Computed values

Task: estimate the HSE06 result for HgZnTe2 (I-42d).
Answer: lattice parameter a 6.358 Å, length of lattice vector c 12.65 Å, D_calc 6.770 g/cm^3, mean nearest-neighbour distance 2.709 Å and closest atom–atom distance 2.667 Å

Q: What does DD-RSH-CAM give for Sn substituting for Cr (SnCr) in KCrS2 (#160) (1/7 substitution)?
A: The calculated largest gap near EF is 1.393 eV, the calculated energy gap between occupied and unoccupied states is 1.095 eV, the net spin magnetic moment per cell is 17 Bohr magnetons and the highest spin magnetic moment among all atomic sites is 3.197 Bohr magnetons.

Q: What does HSE06 give for the (100) surface of Cs2MgBr4 (I4/mmm) (10.7 Å film)?
A: The calculated minimum vertical band gap is 4.896 eV.

Task: estimate the PBEsol result for Ti4In(010) surface (#71) (7.8 Å thick).
Answer: surface energy γ 1.92 J/m^2

Q: What does BEEF-vdW give for LiCrGe2O6(010) surface (#15) (8.5 Å thick) (remark: doubtful: it includes the strain energy of another functional's geometry)?
A: The surface energy γ is 1.49 J/m^2.

Q: What does vdW-DF2 give for SrCaCu2Cl8 (#97)?
A: The net magnetization is 0.16 μB/atom.

Q: What does PBEsol give for a (100) film of Tl2HSBr (thickness t ≈ 12 Å (ordered-cell indices), In substitution at the outermost Tl sites)?
A: The vertical height h between the lowest and highest atoms is 10.65 Å and the shortest interatomic distance between a substituted site and the remainder of the film is 3.057 Å.

Task: estimate the LDA result for a neutral H interstitial (H(i)) in ZrTiGe2O8 (#8) (36 atoms per supercell, pure elements as reference) (remark: doubtful: it includes the strain energy of another functional's geometry).
Answer: defect formation enthalpy ΔHf 0.58 eV

Q: What does rMS-RPBEl give for Ge substituting for Al (GeAl) (site 1 of 3) in GaAl5N5P (#146) (1/10 substitution) (remark: doubtful: it includes the strain energy of another functional's geometry)?
A: The substitutional energy is 3.65 eV.

Task: estimate the r2SCAN+SOC result for Ge substituting for Al (GeAl) in B20 PtAl (1/16 substitution).
Answer: D(E) averaged from about 0.4 eV below to about 0.4 eV above EF 0.114 states/eV per atom

Task: estimate the HSE06 result for a neutral Al vacancy (next to 3 P and 1 Sb) in Ga4Al2P3Sb3 (P3m1) (36-atom cell).
Answer: calculated energy gap between occupied and unoccupied states 0.000 eV

Q: What does MS-B86bl give for a (111) film of YbIn3 (~8 Å thick, outermost In replaced by Sn) (remark: doubtful)?
A: The D(E) averaged from about 0.2 eV below to about 0.2 eV above EF is 0.198 states/eV per atom.

Task: estimate the HSE06 result for the (110) surface of Fr2NbBr6 (Fm-3m) (11.4 Å film).
Answer: vacuum work function 4.40 eV

Task: estimate the GW (G₀W₀@r2SCAN) result for Cu2HgBr3I (#1).
Answer: calculated largest gap near EF 0.986 eV and calculated energy gap between occupied and unoccupied states 0.986 eV

Q: What does r2SCAN give for FeAl3 (#136)?
A: The volume per atom is 15.2 A^3/atom.

Q: What does DD-RSH-CAM give for O substituting for S (OS) in CoPS (#198) (1/8 substitution)?
A: The calculated largest gap near EF is 2.227 eV and the calculated energy gap between occupied and unoccupied states is 2.227 eV.
Measurements on undoped CoPS (pyrite-type derivative, tetragonal) find a band gap of 0.4 eV (298 K).